Calculated properties

Ga₃Zr₅C(112̄0) surface (P6₃/mcm) by r²SCAN => work function 4.44 eV
Hg3TeS2 (Cc) by r²SCAN+rVV10 => energy of formation -0.17 eV per atom
Y3InO6 (Ia-3) by r²SCAN => density 5.47 g/cm³, energy above competing phases 30 meV/atom, cohesive energy 6.52 eV/atom
CaZn7Sn16O40 (Fmm2) by r²SCANh => volume 13.1 Å³ per atom
MoZr₁₅O₃₂ (P1) by r²SCAN => shear modulus 112 GPa, Young's modulus 289 GPa
ZrUC₂(101̄4) surface (R3̄m) by LDA => work function 2.89 eV
InAg₂BSe₄ (I4̄) by r²SCAN+rVV10 => density 5.90 g/cm³, energy above competing phases 29 meV/atom, cohesive energy 3.57 eV/atom
ThSe₂O₇ (P2₁/c) by r²SCAN => energy of formation -1.81 eV per atom